First-principles data

[HSE06 hybrid DFT] SrPtN [P42/mmc]: calculated band gap = 0.00 eV
[HSE06 hybrid DFT] Dion–Jacobson RbLaNb2O7 [P4/mmm]: calculated least direct gap = 3.34 eV, calculated band gap with spin-orbit coupling = 3.08 eV
[r2SCAN meta-GGA] Mg2AgGa7 [P-4m2]: resistivity times mean free path along worst axis = 32.5 ×10⁻¹⁶ Ω m²
[r2SCAN meta-GGA] ZrZnSb2 [Amm2] (remark: elastically unstable): elastic constant (C11) = 125 GPa, elastic constant (C12) = 72.3 GPa, elastic constant (C13) = 55.1 GPa, elastic constant (C22) = 145 GPa, elastic constant (C23) = 34.6 GPa, elastic constant (C33) = 128 GPa
[r2SCAN+U shifted to the HSE06 gap] Fr2Li2CoO4 [P-1]: refractive index at 589 nm (at 30° from b) = 1.94, refractive index at 589 nm (at 30° from a) = 1.99, refractive index at 589 nm (at 28° from c) = 2.02
[r2SCAN meta-GGA] CrGa2Sb2 [Ibam]: sizes of spin moments (with spin-orbit coupling, Cr) = 2.38 μB
[r2SCAN+rVV10] Sr2PdSb2 [C2/m]: plasma frequency = 1.85 eV, rms Fermi velocity = 3.30 ×10⁵ m/s, resistivity times mean free path = 61.7 ×10⁻¹⁶ Ω m², lowest plasma frequency = 1.38 eV, highest plasma frequency = 2.16 eV, resistivity times mean free path along best axis = 40.4 ×10⁻¹⁶ Ω m²
[r2SCAN meta-GGA] LiSr2NTe [P4/mmm]: nearest neighbours (Li–N) = 2.14 Å, nearest neighbours (Sr–N) = 2.64 Å, nearest neighbours (Sr–Te) = 3.40 Å
[r2SCAN meta-GGA] Zr3Mn2Pt [P4/mmm]: bulk modulus = 92 GPa
[r2SCAN+rVV10] Na2CO3·10H2O [Cc]: electron mass (at 8° from a) = 0.55 m_e, electron mass (at 8° from the normal to the ab plane) = 0.56 m_e, electron mass (along b) = 0.60 m_e
[r2SCAN meta-GGA] Y2Pt3AuGe4 [P-4m2]: unscreened plasma energy of free electrons = 5.24 eV, least unscreened plasma energy over polarisations = 4.43 eV, lowest plasmon = 15.56 eV, plasmonic quality −ε1/ε2 at 633 nm = 0.24, sunlight absorbed by an opaque piece = 43 %, daylight through a 10 nm film = 37 %
[r2SCAN+rVV10] CaIn2Bi2 [I4/mmm]: colour CIELAB (L*) = 79, colour CIELAB (a*) = 0.00, colour CIELAB (b*) = -5, colour CIELAB (C*) = 5
[r2SCAN meta-GGA] NiAl2 [I4/mcm]: permittivity at 633 nm (ε1) = -10, permittivity at 633 nm (ε2) = 13
[r2SCAN+U shifted to the HSE06 gap] ZnNiTe3O8 [C2]: onset of direct absorption at 1 per μm = 4.62 eV, calculated onset above band gap = 0.13 eV, onset of direct absorption at 10 per μm = 4.80 eV, direct absorption at 589 nm = 0.00 per μm, efficiency of an ideal solar cell 0.5 μm thick by direct absorption = 0.0 %
[r2SCAN meta-GGA] VCrC2 [R-3m]: unscreened plasma energy of free electrons = 2.72 eV, lowest plasmon = 12.51 eV, sunlight absorbed by an opaque piece = 43 %, daylight through a 10 nm film = 15 %, mean interband ε2 from 800 to 2500 nm = 39
[r2SCAN meta-GGA] NaTlBaO3 [C2/c]: r2SCAN gap without the coupling = 1.58 eV